| formula | symmetry | case | theory | remark | defect formation energy [eV] |
|---|---|---|---|---|---|
| LaAlTa2O8 | Cm | neutral vacancy on the oxygen sublattice (site 4 of 8), 48-atom cell, from the pure elements | MACE-MPA-0+D3(BJ) (machine-learned potential) | - | 5.56 |
| GaAl7As4Sb4 | R3 | neutral aluminum interstitial, 32-atom cell, from the pure elements | DFT-PBEsol | - | 1.66 |
| ZrPt5As | P4/mmm | neutral platinum-on-zirconium antisite, 28-atom cell, from the pure elements | DFT-PBEsol | - | 4.11 |
| Y5ZrSb6 | C2/m | neutral yttrium interstitial, 36-atom cell, from the pure elements | DFT-PBEsol | - | 2.94 |
| AgCuAl6 | Fm-3m | neutral vacancy on the aluminum sublattice, 32-atom cell, from the pure elements | DFT-r2SCAN | doubtful | 0.33 |
| In4Al3As4Sb3 | Cm | neutral aluminum-on-arsenic antisite (site 2 of 4), 42-atom cell, from the pure elements | PET-OMat-S (machine-learned potential) | - | 1.88 |
| Sr2Pt4Ga3Sn | P-4m2 | neutral tin-on-platinum antisite (site 3 of 3), 30-atom cell, from the pure elements | MACE-MPA-0 (machine-learned potential) | - | 1.59 |
| Tl2SiSe3 | P-1 | neutral vacancy on the selenium sublattice (site 1 of 3), 36-atom cell, from the pure elements | DFT-r2SCAN | - | 2.15 |
| K3SiTe3 | C2/m | neutral vacancy on the tellurium sublattice (7-fold site), 28-atom cell, from the pure elements | PET-OMat-S (machine-learned potential) | - | 1.84 |
| NaYP2S6 | P-1 | neutral vacancy on the sulfur sublattice (site 3 of 6), 40-atom cell, from the pure elements | r2SCAN+D3(BJ)-ATM | doubtful: it includes the strain energy of another functional's geometry | 1.68 |
| InGa2AlP4 | Pmm2 | neutral vacancy on the aluminum sublattice, 32-atom cell, from the pure elements | DFT-PBEsol | - | 4.73 |
| CaLaAuSn | F-43m | neutral calcium-on-tin antisite, 32-atom cell, from the pure elements | DFT-PBEsol | doubtful | 1.83 |